* CCHCCHCO adsorbed on the Rh(111) surface: RPBE//rev-vdW-DF2 (remark: the same calculation in rev-vdW-DF2 missed its lab check) reaction energy to form it from the gases CH<sub>4</sub>, H<sub>2</sub>O and H<sub>2</sub> 7.71 eV
* NH3 adsorbed on bare wurtzite ZnO(10-10), coverage 0.75 per nm², intact: ωB97M-V//r²SCAN+rVV10 adsorption energy, defined as E(adsorbate/surface) − E(surface) − E(free adsorbate) -1.41 eV
* homogeneous gas-phase protolytic reaction between MoO<sub>2</sub>Cl<sub>2</sub> and N<sub>2</sub>H<sub>4</sub> producing MoO<sub>2</sub>(NH<sub>2</sub>NH)Cl and HCl: transition-state theory with Eckart tunneling on PW6B95-D3(BJ)//ωB97X-D3(BJ) (remark: the same calculation in ωB97M-V missed its lab check on rates) log10 k at 100 °C (high-pressure limit, k in cm³ molecule⁻¹ s⁻¹) -18.4, log10 k at 200 °C (high-pressure limit, k in cm³ molecule⁻¹ s⁻¹) -17.6, log10 k at 300 °C (high-pressure limit, k in cm³ molecule⁻¹ s⁻¹) -17.1, log10 k at 400 °C (high-pressure limit, k in cm³ molecule⁻¹ s⁻¹) -16.8
* zinc-blende SiGe (F-43m), vacancy of Ge next to a vacancy of Si, an ordered alloy, in its lowest form at each charge: HSE06 hybrid DFT (remark: the spin is unsure; a charge isn't stable at this strain; not checked against measurements) thermodynamic transition level ε(-2/-3) relative to the valence band maximum at a hydrostatic volumetric strain of +1.5% 1.128 eV, charge transition level ε(-2/-3) relative to the VBM at +2% biaxial strain in the (001) plane, most favorable defect orientation 0.859 eV, defect level E(-2/-3) − E<sub>v</sub> in the most stable orientation, uniaxially stressed along [110] to +1% strain 1.023 eV
* bcc Mo(110) / 4 atomic planes of hcp Ti(0001) / hcp Ru(0001) junction, layers given from bottom to top, coincidence supercell of 11:10:12 surface cells, strain ≤ 3.6%, close-packed directions rotated by 0° then 28° from one crystal to the next: DFT (PBEsol) (remark: the same calculation in r2SCAN missed its lab check; an idealized interface) work of adhesion (between the lower Mo and the Ti) 5.06 J/m², work of adhesion W<sub>ad</sub> at the Ti/upper Ru interface 5.37 J m-2
* amorphous HfO2 with 6.7 OH per nm², C atom (bonded to 2 O and C, and to O of the surface) of intact adsorbed CF3COOH, coverage 0.84 per nm²: PBEsol ΔSCF on r²SCAN+rVV10 geometries (remark: not checked against measurements; one small patch, and a learned potential made the glass; at best metastable, as a reacted form is lower; a bond of the surface opens) C 1s XPS chemical shift referenced to the C atom bonded to C and 2 O in the free CF<sub>3</sub>COOH molecule -2.37 eV
* (101) face of α-cristobalite (SiO<sub>2</sub>) bearing 4.9 chlorine atoms per square nanometer, (dimethylamino)trimethylsilane adsorbed, A = 1.63 nm², P = 10 Pa: transition-state theory on optB88-vdW//r²SCAN+rVV10 (remark: not checked against measurements) base-10 logarithm of the equilibrium fractional coverage of the intact adsorbate at 250 °C, without reactions -7.7
* (3 1 0) antiphase domain boundary with translation vector 1/2[1 -1 1] in RhAl with the CsCl structure: DFT (PBEsol) (remark: not checked against measurements) anti-phase boundary energy (APBE) 1.902 J m-2
* amorphous 1:1:4 indium-gallium-zinc oxide, O atom (bonded to 1 Ga and 3 Zn; 3.84 Å from the defect) at an O vacancy (charge 0; the missing O was bonded to 4 Zn; nearest metals Zn at 1.5 Å, Zn at 1.8 Å, Zn at 1.9 Å, Zn at 3.2 Å and Zn at 3.3 Å): LAK on r²SCAN geometries (remark: such values missed their lab check; a learned potential made the glass) ¹⁷O C_Q -2.44 MHz
* pair of neutral Li and Ar atoms in vacuum, in the lowest electronic state located: scalar-relativistic r²SCAN E(HOMO) at a distance of 0.25 Å -2.63 eV, E(HOMO) at a distance of 0.3 Å -2.60 eV, E(HOMO) at a distance of 0.35 Å -2.58 eV, E(HOMO) at a distance of 0.4 Å -2.57 eV, E(HOMO) at a distance of 0.45 Å -2.58 eV, E(HOMO) at a distance of 0.5 Å -2.60 eV
* water-induced Si-C bond scission in the Si(OH)<sub>2</sub>F-CH<sub>2</sub>SiH<sub>3</sub> cluster model of SiC or SiCO in aqueous solution, associative reaction in pure water with 3 more waters included explicitly: ωB97M-V/SMD//B3LYP-D4 (remark: this method missed its lab check; in ωB97M-V/SMD it lies below a neighboring minimum, so is no barrier from that side) free energy of activation from the separated reactants to the first transition state at 25 °C (Si–O bond formation with 3 hydrogen transfers) 81.0 kJ mol⁻¹
* clean TiN(100), (1-ethyl-1,4-cyclohexadiene)(ethylbenzene)ruthenium adsorbed on a full inhibitor layer of aniline (bound by aniline → C6H6N* + ½ H2; 4.5 per nm²), less one molecule per cell,, in-plane cell area 1.78 nm²: r²SCAN+rVV10 (remark: its electronic state is in doubt) closest H···H contact between the adsorbed molecule and the inhibitor layer 2.28 Å, precursor Ru height relative to the top of the undisturbed layer (highest heavy atom) 2.3 Å, q<sub>Bader</sub> of the adsorbed molecule 0.01 e
* hydroxylated α-Al2O3(1-102), with 4.1 terminal OH and 4.1 bridging OH per nm², recoil ejection of OH from the surface, entire OH fragment knocked perpendicularly away from the surface, initially held by 1 O–Al bond with its O atom 0.75 Å lower than the highest atom, lateral cell area 1.22 nm², 0 K: r²SCAN molecular dynamics (remark: not checked against measurements; the fragment may still share charge with the slab where its flight was stopped; the threshold for a recoil of one of its atoms alone could be quite different) threshold recoil energy E<sub>th</sub> 6.94 eV, threshold recoil energy normalized to the frozen-atom removal energy 1.12
* the gas-phase dissociative ionization e⁻ + Zn(nPr) → Zn⁺ + nPr + 2 e⁻: PBE0-D3(BJ)//ωB97X-D3(BJ) (remark: not checked against measurements) thermochemical onset at 0 K 9.81 eV
* near-interface Si dangling bond with three C neighbours in SiO<sub>2</sub> on the polar 4H-SiC surfaces, 0.8 Å into the 4H-SiC from interface 1, the Si face, (0001), of 4H-SiC against SiO2, total charge 0, reaction: Si-H → bare Si + H in a nearby bond: r2SCAN meta-GGA (remark: one path at one site in one model; the bonds that change differ from those named; the reactants have a lower arrangement; the same calculation in HSE06 missed its lab check) total-energy change from initial to final state 2.02 eV
* HfO<sub>2</sub> in the centrosymmetric orthorhombic Pbcn structure with gadolinium and titanium substituting for 12.5% and 6.25% of the cations, respectively, and charge-balancing vacancies at 3.12% of the oxygen positions, no applied stress, one SQS realization with cell contents Hf<sub>26</sub>Gd<sub>4</sub>Ti<sub>2</sub>O<sub>62</sub>: r²SCAN+rVV10 mean Gd charge state from Bader partitioning, positive for electron loss 2.23 e, mean Hf charge state from Bader partitioning, positive for electron loss 2.72 e, mean Ti charge state from Bader partitioning, positive for electron loss 2.33 e, mean O charge state from Bader partitioning, positive for electron loss -1.36 e
* Si-Si bond-breaking attack of HF<sub>2</sub>⁻(aq) on the Si(OH)<sub>3</sub>-SiH<sub>3</sub> cluster model of silicon, microsolvated by 6 extra waters, 1 mol/L etchant, associative route: ωB97M-V/C-PCM//B3LYP-D4 (remark: this method missed its lab check) G<sub>rel</sub> of the reactant complex (RC) at 25 °C, with the infinitely separated reactants set to zero 9.2 kJ mol⁻¹, relative Gibbs energy of TS1 (Si-F formation, 25 °C, separated reactants taken as zero) 60.6 kJ mol⁻¹, ΔG<sub>IM</sub> relative to the sum of the isolated reactants (adduct intermediate, T = 25 °C) 49.2 kJ mol⁻¹, G<sub>rel</sub> of TS2 (Si–Si scission + 2 H transfers, 25 °C, zero at isolated reactants) 65.2 kJ mol⁻¹, ΔG<sub>PC</sub> relative to isolated reactants (T = 25 °C) -111.5 kJ mol⁻¹
* amorphous InGaZnO4 of low density (5.24 g/cm³), O atom (bonded to 1 In and 2 Ga; 2.95 Å from the defect) at interstitial H (charge +1; as a hydroxyl; nearest metals Ga at 2.4 Å, Zn at 2.4 Å, In at 3.1 Å, Ga at 3.3 Å and Ga at 3.3 Å): r2SCAN meta-GGA (remark: not checked against measurements; a learned potential made the glass; without the cell's charged background, about 0.2 eV higher per unit of positive charge; with the core hole its sign may differ) initial-state contribution to the O 1s binding energy shift from the average over O atoms in the defect-free film 0.18 eV, defect-induced initial-state shift in the O 1s binding energy of the same atom 0.00 eV
* gaseous GaFI2⁺, doublet, cation of: fluorodiiodogallium: ωB97X-D3(BJ) stockholder (Hirshfeld) charge on Ga 0.65 e, stockholder (Hirshfeld) charge on F -0.22 e, Hirshfeld charge q(I) per atom 0.28 e, Hirshfeld atomic spin population of gallium 0.01, Hirshfeld atomic spin population of fluorine 0.00, Hirshfeld spin population per I atom 0.50
* bare Ru(0001), isopropanol adsorbed, 1.01 nm² cell, gas at 10 Pa: transition-state theory on r²SCAN+rVV10 base-10 logarithm of the equilibrium fractional coverage of the intact adsorbate at 250 °C, without reactions -2.3
* pair of neutral V and Y atoms in vacuum, lowest electronic state found, relative to the separated-atom limit: scalar-relativistic CCSD(T) (remark: not checked against measurements; less sure, as one determinant describes the pair poorly) pair interaction energy at an interatomic distance of 1.8 Å 1.388 eV
* 2H-WS<sub>2</sub>, C interstitial (C<sub>i</sub>): r²SCAN+rVV10 net atomic charge of C from Bader analysis, defect charge state -1 -1.14 e, net atomic charge of C from Bader analysis, defect charge state -2 -1.13 e
* reactant complex of the gas-phase reaction HfCpCl3 + cyclo[OSiH2OSiH2] → Hf(OSiH2OSiH2Cl)CpCl2, singlet; second reactant: a molecular model of a siloxane ring of two Si; surface modeled: silica: ωB97X-D3(BJ) ΔS with respect to the free reactants at 298 K and 1 bar -181.1 J/(mol K), length of the additional Cl-Si bond between the two reactants 2.97 Å, Cl-Si MBO (additional reactant–reactant bond) 0.17, net charge of the first reactant fragment from Hirshfeld population analysis -0.05 e
* bare RuAl(110), surface Ru atom (bonded to 6 Al and 4 Ru, and to O of the adsorbate; level with the adsorbate-free surface's top heavy atom) beside intact adsorbed MoOCl4, coverage 1.00 per nm²: r²SCAN on r²SCAN+rVV10 geometries (remark: at best metastable, as a reacted form is lower) net Bader charge of the ruthenium atom in the ground state -1.51 e, net Bader charge of the core-ionized ruthenium atom, core-hole charge included -1.36 e